{"formula": "wurtzite AlN", "sg": "P63mc", "case": "Hf on Al's site next to a vacancy of N, net spin 0 μB at charge +2 and 1 μB at charge +1", "xc": "r2SCAN", "remark": "the pair isn't bound at some charges; such energies were too low in their lab check", "vertical emission energy for radiative electron capture at charge state +2 [eV]": 1.94, "vertical optical transition energy for electron ionization at q = +1 [eV]": 3.36, "vertical photoluminescence energy for hole capture at charge +1 [eV]": 1.55, "vertical optical transition energy for hole ionization at q = +2 [eV]": 2.97}
{"formula": "rutile TiO2", "sg": "P42/mnm", "case": "W_Ti, charge 0, spin 1, about Cs symmetry, nucleus: Ti with 6 O at 1.93 to 2.00 Å, 3.56 Å from the atom with the most spin", "xc": "DD-PBE0 on HSE06 geometries", "remark": "hardly checked against measurements for such a metal; much of the isotropic part may be the PAW potential's error; the orbital term is left out, and may be large", "⁴⁷Ti isotropic hyperfine coupling constant [MHz]": -5.91}
{"formula": "amorphous In-Ga-Zn-O (In:Ga:Zn = 5:1:3)", "case": "O atom (bonded to 3 In and 1 Zn at 2.00 to 2.42 Å), quenched structure 6, no defects", "xc": "r²SCAN with semicore states", "remark": "such values missed their lab check; a learned potential made the glass", "NQCC C_Q for ¹⁷O [MHz]": 2.57}
{"formula": "Nb", "sg": "Im-3m", "case": "self-supporting film (orientation (110), thickness 0.7 nm), 3 atomic planes, ordered array of 6.4 N adatoms per nm² on the upper surface", "xc": "PBEsol on rescaled r²SCAN geometries", "density of states at the Fermi energy per conductor atom [states/(eV atom)]": 1.07}
{"formula": "reaction Ni(CH3CH(CH3)NCHCHNC(CH3)CH3)(iPr-dad)* → Ni(iPr-dad)* + CH3CH(CH3)NCHCHNC(CH3)CH3* on Al-terminated Ni2Al3(10-11)", "case": "iPr-dad: 1,4-diisopropyl-1,4-diazabutadiene", "xc": "harmonic transition-state theory on r²SCAN+rVV10//rev-vdW-DF2", "remark": "the same calculation in rev-vdW-DF2 missed its lab check on barriers; no saddle, as the path falls straight to the products; a reactant or product has no intact minimum", "log10(k_rev/s⁻¹) at 300 °C, per site at unit coverages": 3.9}
{"formula": "x = 1.75 composition of a-SiOₓ modeled by Si40O70", "case": "reaction Si-Si + HCl → Si-Cl + H-Si of one molecule with one Si-Si bond, a single Si–Si bond, 2.3 Å, chosen for a low product, whose attacked Si has 3 O and 1 Si nearest neighbours and whose leaving Si has 3 O and 1 Si at angles of 110°, 110° and 111° to it", "xc": "PBE0-D3(BJ) on r²SCAN+rVV10 geometries", "remark": "the glass is a bond-switching model; the highest of 2 saddles", "theoretical zone-center band gap of the transition-state supercell [eV]": 5.51}
{"formula": "amorphous In-Ga-Zn oxide (In:Ga:Zn = 1:3:2)", "case": "O atom (neighbours Ga at 1.85 Å (which has 4 O), Ga at 1.87 Å (4 O), In at 2.13 Å (5 O)), defect-free, quenched sample 7, 1 eV broadening, energy scale calibrated to ZnO's measured peak", "xc": "r²SCAN with a full core hole", "remark": "such values missed their lab check; a learned potential made the glass", "energy of the 5th of 5 peaks in the oxygen K-edge X-ray absorption spectrum [eV]": 542.8}
{"formula": "Ga at the Σ5 (001) twist grain boundary in bcc Mo", "case": "one solute atom per 0.99 nm²", "xc": "RPBE", "remark": "only its sign in r2SCAN was checked against measurements", "Rice-Wang change in work of separation per solute atom, solute left in its as-cleaved position (negative if embrittling) [eV]": -1.00}
{"formula": "Si(001)(2×1)-H", "case": "band of the twist of GeH2 bonded to two Si (mixed with the wag of GeH2 bonded to two Si; one mode per cell) at the reacting site before the step H* + H* → H2(g) (with both atoms from the first of two neighbouring top atoms that aren't dimerised (SiH-H and GeH-H); each site atom also has an outer H), 2.4 nm² supercell", "xc": "r²SCAN+rVV10", "remark": "not checked against measurements", "I_IR per cell (E ⊥ surface) [km/mol]": 0.0}
{"formula": "beta-Ga2O3", "sg": "C2/m", "case": "Hf on Ga's site next to a vacancy of O, on the Ga site with 6 O neighbours at a mean 2.00 Å and the O site with 3 Ga neighbours at a mean 1.87 Å, net spin 1 μB at charge +2 and 0 μB at charge +1, in a metastable form at charge +2", "xc": "HSE06 + one-dimensional multiphonon theory", "remark": "one charge is never the lowest (negative U); the pair isn't bound at some charges; the host also self-traps holes; the repulsion is overstated; such values missed their lab check badly, and real capture can be far faster", "direct multiphonon hole capture cross-section at 300 K, charge state +1 [cm²]": 2.8e-20, "direct multiphonon hole capture cross-section at 150 K, charge state +1 [cm²]": 9.1e-22, "direct multiphonon hole capture cross-section at 450 K, charge state +1 [cm²]": 1.3e-19, "hole capture coefficient C_p at 300 K by direct multiphonon capture, initial charge state +1 [cm³/s]": 1.7e-13, "apparent activation energy E_σ for hole capture at charge +1, from the cross-section near 300 K [eV]": 0.11}
{"formula": "Si2N2O", "case": "nitrogen recoil atom, sinoite structure with c < b < a, coordination 3 Si, 200-atom supercell at 0 K, recoil ≈3° away from [010], 26° from the nearest bond vector, path missing the N atom 2.8 Å ahead by 0.6 Å, one trajectory with a 27.1 eV recoil", "xc": "r²SCAN molecular dynamics", "kinetic energy of the primary knock-on atom at 292.87 fs [eV]": 0.14}
{"formula": "MoN", "sg": "Pnma", "case": "scandium impurity atoms dissolved, Δμ_i ≤ 0 and vacancy E_f ≥ 0 as the only bounds on the rich limits, no limits from other compounds", "xc": "RPBE on r²SCAN geometries", "remark": "the same calculation in r2SCAN missed its lab check; the perfect host can distort, which makes this less sure; this route is in doubt", "equilibrium activation energy for diffusion by the Mo vacancy mechanism, relative to its most stable site (Mo-rich limit) [eV]": 2.95, "equilibrium activation energy for diffusion by the Mo vacancy mechanism, relative to its most stable site (N-rich limit) [eV]": 2.51}
{"formula": "amorphous Ga-Zn-O with Ga:Zn = 2:1", "case": "Ga atom (bonded to 5 O; 3.90 Å from the defect) at an O vacancy holding two H (charge 0; as two H on metals; the missing O was bonded to 2 Ga and 1 Zn; nearest metals Ga at 1.7 Å, Ga at 1.9 Å, Zn at 2.0 Å, Zn at 3.0 Å and Ga at 3.1 Å)", "xc": "r2SCAN", "remark": "not checked against measurements; a learned potential made the glass; with the core hole its sign may differ", "Ga 1s XPS binding energy shift (initial-state approximation) referenced to the mean of all Ga sites in the defect-free film [eV]": -0.14, "initial-state Ga 1s core-level shift (CLS) from the same atom's binding energy in the pristine structure [eV]": -0.14}
{"formula": "a Si vacancy near the interface of HfO2 on Si(001)", "case": "0.3 Å into the Si from interface 2, the lower (001) face of Si against HfO2, at a site bonded to 2 O + 2 Si, Fermi level at the VBM of Si, against Si", "xc": "HSE06", "remark": "one site in one model; includes a wider rearrangement of the stack; not checked against measurements", "E_f (q = +2) [eV]": 0.88, "E_f (q = 0) [eV]": 1.22, "E_f (q = -1) [eV]": 2.53}
{"formula": "Si3N4/Si(001) interface", "case": "Si atom (bonded to 3 Si at 2.36 to 2.50 Å; 2.1 Å from the defect's centre; 8.2 Å into the Si from the other interface) at a Si vacancy (charge 0; 9.3 Å into the Si from the interface) in a stack", "xc": "PBEsol ΔSCF on HSE06 geometries", "remark": "atoms' shifts narrowly missed their lab check; one small model of the interface; the frozen core made Si's shifts 12% too large in test molecules", "Si 2p XPS chemical shift from the mean binding energy inside the defect-free silicon [eV]": -0.02, "initial-state component of the Si 2p binding-energy shift, referenced to the average peak position inside the pristine silicon [eV]": 0.47, "contribution of final-state effects to ΔE_B(Si 2p), measured from the mean E_B inside the Si without the defect [eV]": -0.49}
{"formula": "BF3/Rh(100)", "xc": "r²SCAN+rVV10//rev-vdW-DF2", "remark": "the same calculation in rev-vdW-DF2 missed its lab check on binding energies", "harmonic Gibbs free energy of adsorption at 10 Pa and 200 °C [eV]": 0.70, "harmonic Gibbs free energy of adsorption at 10 Pa and 300 °C [eV]": 0.90, "harmonic Gibbs free energy of adsorption at 10 Pa and 400 °C [eV]": 1.10}